Task: estimate the r2SCAN result for Ga₂Ba₂CsF₁₁ [I4/mmm].
Answer: net magnetization 0.00 μB per atom

Q: What does r2SCAN give for ScGdSi [I4/mmm]?
A: The crystal density is 5.49 g/cm^3, the energy relative to competing phases is -37 meV atom⁻¹, the cohesive energy (E_coh) is 4.97 eV atom⁻¹ and the electronic DOS g(EF) is 0.45 per eV per atom.

Q: What does HSE06 give for YNa₂KBr₆ [R3]?
A: The calculated band gap is 5.79 eV.

Task: estimate the r2SCAN result for Mg₂SrP₂ [P3̄m1].
Answer: net magnetization 0.00 μB per atom

Q: What does a fit to the RPA's screening (on r²SCAN's bands) give for ZnMg₂As₂ [P3m1]?
A: The inverse screening radius is 1.20 Å⁻¹.

Q: What does r2SCAN give for the (001) facet of Ni₃Ca₅ [I4/mcm] (spin polarisation off)?
A: The workfunction is 3.07 eV.

Q: What does r2SCAN give for TiHf₄C₅ [I4/m]?
A: The crystal density is 11.31 g/cm^3, the energy relative to competing phases is 34 meV atom⁻¹, the cohesive energy (E_coh) is 7.85 eV atom⁻¹ and the electronic DOS g(EF) is 0.12 per eV per atom.

Q: What does r2SCAN give for LiCa3OsO6 [R-3c]?
A: The shear modulus of elasticity is 62 GPa and the E is 157 GPa.